Calculated properties

According to PBEsol, BaSr2TiSn2O9 (P3m1) (remark: doubtful) has a reciprocal of the direction-averaged inverse hole effective mass of 1.060 m_0. According to PET-OMAD-S (machine-learned potential), ikunolite (Bi4S3) has a C44 of 25.77 GPa, a Voigt-Reuss-Hill Poisson ratio ν_VRH of 0.314, an isotropic aggregate VP of 2.789 km s⁻¹, a polycrystalline transverse sound velocity of 1.453 km s⁻¹ and a Debye temperature from elastic constants of 160.6 K. At the r²SCAN level, Sc2InAlN4 (R3m) shows an a of 3.145 Å, a lattice parameter c of 30.75 Å, a volumetric mass density of 5.444 g/cm³, a mean nearest-neighbour distance of 2.196 Å, a shortest N–neighbor distance in the first coordination shell of 2.120 Å and a d_max from N to its first coordination shell of 2.316 Å. According to WC, YCoIn2 (Cmcm) has a computed band-gap energy of 0.00 eV. At the HSE06+D3(BJ) level, Sn2Se3 (C2/m) shows a density of states within about 0.4 eV of the Fermi energy of 0.303 states/eV per atom. According to r²SCAN, CdZnSn (P63mc) (lattice parameters set to MgZnSn values) has a ρλ along the c-axis of 14.07 10⁻¹⁶ Ω m². According to M06-SX, MgYPdAg (F-43m) has a computed band-gap energy of 0.00 eV. According to r²SCAN, Li3Ti3Ir3SnSi2 (Imm2) ((100) in-plane biaxial strain of +2.25%, no out-of-plane cell relaxation) has a total energy per atom referenced to zero strain of 17.01 meV/atom and a half-trace of the in-plane stress tensor (compression negative) of 8.182 GPa.